Computed values

At the r²SCAN level, H$_{i}^{×}$ in keutschite (AgCu$_2$AsS$_4$) (cell size N$_{atoms}$ = 40) shows a maximum host-atom displacement of 0.819 Å.
At the r²SCAN level, Zr$_{i}^{×}$ in Hf1 Sc1 Zr6 [P$\bar{6}$m2, No. 187] (cell size N$_{atoms}$ = 24) shows a maximum host-atom displacement of 2.242 Å.
According to GGA-PBEsol, Br$_{i}^{×}$ in As1 Br6 Cs2 Na1 [Fm$\bar{3}$m, No. 225] (cell size N$_{atoms}$ = 30) has a maximum host-atom displacement of 1.094 Å.
At the r²SCAN level, O$_{i}^{×}$ in Br6 Mn1 Rb4 [R$\bar{3}$c, No. 167] (cell size N$_{atoms}$ = 44) shows a maximum host-atom displacement of 0.971 Å.
According to HSE, v$_{O}^{×}$ (site 2 of 5) in Ge1 O5 Sn3 [P2$_1$, No. 4] (cell size N$_{atoms}$ = 36) has a maximum host-atom displacement of 0.390 Å.
At the r²SCAN level, Li$_{i}^{×}$ in half-Heusler NbIrGe [F$\bar{4}$3m, No. 216] (cell size N$_{atoms}$ = 24) shows a maximum host-atom displacement of 0.070 Å.
At the r²SCAN level, Cu$_{i}^{×}$ in Al2 Cu1 Pt2 Ru1 [P$\bar{4}$m2, No. 115] (cell size N$_{atoms}$ = 24) shows a maximum host-atom displacement of 2.415 Å.
According to GGA-PBEsol, Cu$_{i}^{×}$ in As2 In3 Sb1 [P$\bar{3}$m1, No. 164] (cell size N$_{atoms}$ = 24) has a maximum host-atom displacement of 0.191 Å.
According to r2SCAN+D3(BJ), Sn$_{i}^{×}$ in Se2 Sn1 Te2 Ti1 [P2/m, No. 10] (cell size N$_{atoms}$ = 24) has a maximum host-atom displacement of 0.331 Å.
According to r²SCAN, a neutral N interstitial in Pd6InSb [P-6m2] (24-atom cell) has a maximum host-atom displacement of 0.329 Å.
According to r²SCAN, O$_{i}^{×}$ in Ba6 Ga1 Sb2 [P31m, No. 157] (cell size N$_{atoms}$ = 27) has a maximum host-atom displacement of 0.557 Å.
At the r²SCAN level, Ag$_{i}^{×}$ in Ag1 Au1 Cu1 Mg3 Y3 [P3, No. 143] (cell size N$_{atoms}$ = 27) shows a maximum host-atom displacement of 0.541 Å.